1. (110)-oriented tetragonal SnSiO4 surface [I41/amd, no. 141], 9.3 Å film: DFT (PBE) ionization energy 7.9 eV
2. tetragonal Mg4CdS5 [I-4m2, no. 119]: PW91 computed E_gap 2.8 eV
3. trigonal Au3AgIn [P3m1, no. 156]: DFT-LDA unit-cell edge length a 4.476 Å, lattice parameter c 5.557 Å
4. rhombohedral Sr2NF [R-3m, no. 166]: AM05 (remark: doubtful) harmonic mean of the directional hole effective masses 2.734 m0
5. RuNiAl2 [P4/mmm], (110) surface, 6.3 Å film: r2SCAN meta-GGA surface energy 2.1 J/m^2
6. SnSSe [Imma], neutral Sn interstitial, 24-atom cell: DFT (PBEsol) computed occupied-unoccupied gap 0.000 eV
7. MoGe [P6/mmm], (10-10) surface, 10.9 Å film: DFT (PBEsol) (remark: doubtful: it includes the strain energy of another functional's geometry) surface energy 2.0 J/m^2
8. rock-salt NbC [Fm-3m], (001) surface, 13.3 Å film: DFT (PBE) (remark: doubtful: it includes the strain energy of another functional's geometry) surface energy 1.3 J/m^2 [experimental value: NbC (Fm-3m): mean surface energy = 2.35 J/m²]